Computed values

Q: What does PBEsol ΔSCF on r2SCAN geometries give for Sn on Ga's site in InGaZnO4 (P2/m) (Ga and Zn ordered in rows, charge +1, atom: O with 1 Ga at 1.92 Å, 2 Zn at 2.04 Å and 1 Sn at 2.12 Å, 2.1 Å from the defect) (remark: such values missed their lab check)?
A: The O 1s BE shift referenced to the same crystallographic site in the pristine host is 0.87 eV and the ΔE$_B$(O 1s) relative to the perfect-crystal O site average is 0.96 eV.